Calculated properties

| crystal | symmetry | theory | remark | energy of mixing from NaF and KF in the Fm-3m structure [meV/atom] |
|---|---|---|---|---|
| K3NaF4 | Pm-3m | DFT (PBEsol) | doubtful: the cell and its end members may not have kept one structure | 44.21 |